Simulation summary

According to PBEsol, InAs (No. 216) ((111) biaxial tension, equal in-plane strains, zero out-of-plane normal stress) has a mean in-plane true stress (at 12% biaxial strain) of 8.49 GPa, a mean in-plane true stress (at 14% biaxial strain) of 9.06 GPa, a mean in-plane true stress (at 16% biaxial strain) of 9.45 GPa, a mean in-plane true stress (at 18% biaxial strain) of 9.68 GPa, a mean in-plane true stress (at 20% biaxial strain) of 9.78 GPa and a mean in-plane true stress (at 22% biaxial strain) of 9.77 GPa.